When GeH4 adsorbed on bare Ta(110) (coverage 0.81 per nm², reacted: split into GeH (on Ta) and 3 × H (on Ta), 3 Ge-H bonds opened) is calculated with r2SCAN+rVV10, the length of the shortest adsorbate-to-surface Ge-Ta bond is 2.56 angstrom and the length of the shortest adsorbate-to-surface H-Ta bond is 1.98 angstrom.